Simulation summary

1. Cr2TeO6 (P42/mnm): DFT (PBE) computed band gap E_g 0.38 eV
2. AlPtLu (Pnma, orthorhombic): DFT (PBE) atomic volume 19.1 Å³ per atom
3. ordered Ta0.5Nb0.5N (P-6m2, hexagonal): DFT (r2SCAN) rigidity modulus 244 GPa, elastic modulus 593 GPa
4. Fe3CrB2 (Fmm2, orthorhombic): DFT (PBEsol) (remark: the magnetic order is undecided) total magnetic moment per atom 0.00 μ_B/atom
5. V2LiF6 (P-31c, trigonal): r2SCAN+U highest magnetic moment on any atom 2.20 μ_B, saturation magnetisation μ_0M_s 0.59 T
6. La4Ga9Ge (Amm2): DFT (PBEsol) atomic volume 21.6 Å³ per atom
7. LiKP2O6 (P2_1, monoclinic): hybrid DFT (HSE06) computed smallest direct band-gap energy E_g,dir 7.35 eV
8. CsSbXeCl6 (F-43m): DFT (r2SCAN) atomic volume 45.4 Å³ per atom
9. HgMoO4 (C2/c): hybrid DFT (HSE06) computed smallest direct band-gap energy E_g,dir 3.83 eV
10. TiMnNaF6 (P4_2nm, tetragonal): DFT (r2SCAN) highest magnetic moment on any atom 4.21 μ_B, saturation magnetisation μ_0M_s 0.00 T, min(E_non-FM) − E_FM -5 meV per magnetic atom
11. Cu2PaGe2 (C2/m, monoclinic): DFT (r2SCAN) bulk modulus B 122 GPa
12. LiLuIn (P63/mmc): DFT (r2SCAN) rigidity modulus 34 GPa, elastic modulus 83 GPa
13. K2NbVCl6 (P-3m1): r2SCAN+rVV10 highest magnetic moment on any atom 2.25 μ_B, saturation magnetisation μ_0M_s 0.00 T
14. OsWB6 (Imm2, orthorhombic): DFT (PBE) E_f -0.23 eV per atom
15. NiCeF6 (R-3, rhombohedral): r2SCAN+U (remark: the magnetic order is undecided) total magnetic moment per atom 0.25 μ_B/atom
16. Ti6MnTeO16 (Pmmm, orthorhombic): r2SCAN+U volumetric elastic modulus 215 GPa, rigidity modulus 108 GPa, elastic modulus 278 GPa